Calculated properties

Cu4Pd5W (P4/mmm, No. 123) was studied in EAM (force field) (remark: doubtful: it relaxed to a cell whose proportions differ from the given one's by over 8%), where its atomic volume equals 14.1 Å³ per atom.
a (100)-oriented GaIn2Te3 surface (I4/mmm, No. 139) (film 6.4 angstroms in thickness) was studied in r2SCAN, where its ⟨dNN⟩ equals 2.845 Å, its extent of the slab's atomic coordinates along the surface normal equals 4.577 Å and its smallest interatomic separation equals 2.608 Å.
A Ga_Au center in ZnAu4PdMg2 (P4/mmm, No. 123) (site fraction 1/16) was studied in r2SCAN (remark: doubtful), where its N(E) within ~0.4 eV of EF equals 0.274 states/eV per atom.
La4PSbAs2 (Cmmm, No. 65) was studied in HSE06 (remark: doubtful: it includes the strain energy of another functional's geometry), where its formation enthalpy equals -1.73 eV/atom.